Simulation summary

Within r2SCAN+U, Co2O3F (space group Cmce, No. 64) is found to have a 44 component of the elastic stiffness tensor in Voigt notation of 51.1 GPa, a 55 component of the elastic stiffness tensor in Voigt notation of 92.1 GPa and a 66 component of the elastic stiffness tensor in Voigt notation of 108 GPa. Within r2SCAN+rVV10, C5H10Cl3MoO2 (space group P-1, No. 2) is found to have an average electron effective mass of 13.00 m0. Within r²SCAN, Al3Rh2RuSc3 (space group P-62m, No. 189) is found to have an average atomic basin volume of scandium from Bader analysis of 10.7 Å3, an average atomic basin volume of ruthenium from Bader analysis of 30.6 Å3, an average atomic basin volume of rhodium from Bader analysis of 27.6 Å3 and an average atomic basin volume of aluminum from Bader analysis of 10.9 Å3. VBa2O4 (space group P21/c, No. 14) was studied in r2SCAN+U, where its 46 component of the elastic stiffness tensor in Voigt notation equals -4.1 GPa. Within r2SCAN+rVV10 shifted to the HSE06 gap, Tl2SrO2 (space group R-3m) is found to have a computed excess of the optical onset over the energy gap of 0.27 eV, a direct absorption edge (α = 10 μm⁻¹) of 3.20 eV, an optical absorption coefficient for vertical transitions at a wavelength of 589 nm of 0.00 per μm and an ideal solar cell efficiency η (thickness L = 0.5 μm, direct absorption) of 8.1 %. Within r²SCAN, ordered Zr0.5Ti0.5Ni (space group P21/m, No. 11) is found to have a nearest-neighbour bond length d(Ti–Ni) of 2.47 Å and a nearest-neighbour bond length d(Zr–Ni) of 2.68 Å. Ti6CoGe2 (space group P-62m) was studied in r²SCAN, where its electronic density of states at the Fermi level N(E_F) equals 0.71 per eV per atom. AgSrBa (space group C2/m, No. 12) was studied in r²SCAN, where its bulk modulus K equals 16 GPa. Within r²SCAN, BeGdKF6 (space group P21/m, No. 11) is found to have a VBM offset between the two spin channels of 0.29 eV and a CBM offset between the two spin channels of 1.35 eV. Within r2SCAN+rVV10, (NH3OH)C3H2O2N9 (space group P1, No. 1) is found to have a distance to the convex hull of 481 meV per atom, a crystal binding energy relative to isolated atoms of 4.26 eV per atom and a calculated density of 1.91 g cm⁻³. Within r²SCAN, InSrNaF6 (space group P-31c, No. 163) is found to have a m_e* (DOS) of 0.62 m0, a conduction band effective density of states N_c at 300 K of 1.2e+19 per cm³, an energy of the next conduction band above the lowest one of 0.99 eV, a hole mass of 27 m0, a hole density-of-states effective mass of 41 m0 and an effective density of states at the valence band edge at 300 K of 6.6e+21 per cm³. C20H10Cl2N2O2 (space group P-1, No. 2) was studied in r2SCAN+rVV10 shifted to the HSE06 gap, where its long-wavelength index of refraction equals 2.10, its high-frequency dielectric constant ε_∞ equals 4.42, its RI at 589 nm equals 2.54, its long-wavelength birefringence equals 0.875, its birefringence at a wavelength of 589 nm equals 1.440 and its direct absorption edge (α = 1 μm⁻¹) equals 2.18 eV. Within r²SCAN, CuNaPO4 (space group P21/c, No. 14) is found to have a nearest-neighbour bond length d(P–O) of 1.53 Å, a nearest-neighbour bond length d(Cu–O) of 1.91 Å and a nearest-neighbour bond length d(Na–O) of 2.32 Å. AuRhSe4 (space group P2/m) was studied in r²SCAN, where its L* equals 76, its CIE a* equals -1, its color parameter b* equals 2 and its CIELAB chroma C* equals 2. Within r²SCAN, ZnNi2Ba (space group R-3m, No. 166) is found to have a volume of 20.6 Å³/atom. Within r²SCAN, Y2Au4AlSi3 (space group P-4m2) is found to have an avg. Bader charge (Y) of 1.79 e, an avg. Bader charge (Au) of -1.57 e, an avg. Bader charge (Al) of 1.90 e and an avg. Bader charge (Si) of 0.26 e. Within r2SCAN+U shifted to the HSE06 gap, CrSn2V3(PO4)6 (space group P1) is found to have a refractive index (589 nm, nearly ⊥ ab plane) of 1.84, a real part of the refractive index at 589 nm with the electric field 6° off the a axis of 1.92 and a refractive index at 589 nm in a direction 27° from the b axis of 2.16. C26H30N8O6S2 (space group P-1, No. 2) was studied in HSE06, where its computed E_g equals 2.73 eV. Ti2ZrSb (space group Cmcm, No. 63) was studied in r²SCAN, where its enthalpy of formation equals -0.58 eV per atom. KBiC2O6 (space group C2/c, No. 15) was studied in HSE06, where its computed E_g equals 5.75 eV. YbHgO2 (space group R-3m) was studied in HSE06, where its max abs(m) in Yb atomic spheres equals 0.97 μ_B. Within r2SCAN + SOC, PdMnAsO6 (space group C2/c, No. 15) is found to have a m_orb(Mn) for M ∥ [1 0 −0.62] of -0.016 μ_B, a m_orb(Pd) for M ∥ [1 0 −0.62] of 0.005 μ_B, a m_orb(Mn) for M ∥ b of -0.015 μ_B and a m_orb(Pd) for M ∥ b of 0.005 μ_B. SrEuH2Br2 (space group P4mm) was studied in r²SCAN, where its nearest-neighbour bond length d(Eu–H) equals 2.48 Å, its nearest-neighbour bond length d(Sr–H) equals 2.51 Å, its nearest-neighbour bond length d(Eu–Br) equals 3.17 Å and its nearest-neighbour bond length d(Sr–Br) equals 3.19 Å. Within r2SCAN+rVV10, Re6Cs4Se13 (space group C2/c, No. 15) is found to have an energy offset between the first and second valence bands of 0.13 eV.